First-principles data

Formula, Case, Functional, Remark, Arrhenius activation energy of molecular desorption (250 °C) [eV], Log10 of the rate constant of molecular desorption in s⁻¹ (150 °C), Log10 of the rate constant of molecular desorption in s⁻¹ (250 °C), Log10 of the rate constant of molecular desorption in s⁻¹ (350 °C)
OH-terminated amorphous SiO2 (4.1 OH nm⁻²), "diethylzinc adsorbed on a full inhibitor layer of (dimethylamino)trimethylsilane (bound by SiMe3(NMe2) + H* → SiC3H9* + C2H7N; 2.8 per nm²), less one molecule per cell,, 1.45 nm² cell", transition-state theory on optB88-vdW//r²SCAN+rVV10, not checked against measurements; one patch of a glass that a learned potential made; the slab has a lower form; with estimated vibrations, 0.79, 7.6, 9.4, 10.6